| crystal | symmetry | system | functional | remark | DOS within ~0.2 eV of EF [states/eV per atom] | spin polarization P close to the Fermi level [%] | highest spin moment of any atom [μB] |
|---|---|---|---|---|---|---|---|
| orthorhombic MnFe3C4 | Pmm2 | on the lattice of MnFe3B4 | HISS | doubtful: a control may not isolate what it is meant to, or may not be quite as described | 0.253 | 34.92 | 3.163 |